Computed values

Calculations on wurtzite AlN with Zr replacing Al at the 180° domain wall on (21-30) (an IDB* with a kink every 2½ cells, whose step moves those kinks, charge +1, one defect per 123 Å² of wall) with HSE06 on r2SCAN+rVV10 geometries (remark: not checked against measurements; uncorrected for its images' field, which can attract the wall) yield a migration barrier for the domain-wall step through the defect, easier direction of 0.987 eV, an energy barrier for the DW to step through the point defect, hard direction of motion of 0.997 eV, an Ea for domain-wall motion past the defect (overall, easy direction) of 1.577 eV and an overall barrier to wall passage through the defect, higher-barrier direction of 1.577 eV.
Calculations on Gd in place of Zr at the 180° domain wall on (100) in polar orthorhombic (Pca21) ZrO2 (with the tetragonal pattern kept and the polar layers in register, charge -1, defect at (0, 0, 0) of the non-polar parent's cell, one defect per 51 Å² of wall, wall moving with oxygen staying in its cation tetrahedron) with r2SCAN+rVV10 (remark: not checked against measurements; the fixed cell favours places midway through a step; depends on the cell's width; uncorrected for its images' field, which can attract the wall) yield a migration barrier for the domain-wall step through the defect, easier direction of 0.007 eV, an energy barrier for the DW to step through the point defect, hard direction of motion of 0.007 eV, an Ea for domain-wall motion past the defect (overall, easy direction) of 0.252 eV and an overall barrier to wall passage through the defect, higher-barrier direction of 0.257 eV.